DFT results

amorphous SiO2 with 4.1 OH per nm², band of the symmetric Si-Cl stretch of Cl bonded to Si (mixed with the motion of the slab's own bonds; skeletal bend at Si bonded to three Cl and O; one mode per cell) at the reacting site before the step O-H* + O-SiCl3* → (O)2SiCl2* + HCl (earlier: SiCl4 binds at O-H and loses Cl as HCl), 1.5 nm² cell by r2SCAN+rVV10 (remark: one small patch, and a learned potential made the glass; less sure, as it couples to atoms that were held) → share of the named motion in the band 61 %